r2SCAN meta-GGA gives GaP (gallium monophosphide) (F-43m) a Bader charge of P (on the site beside 4 Ga) of -0.91 e and a Bader charge of Ga (on the site beside 4 P) of 0.91 e.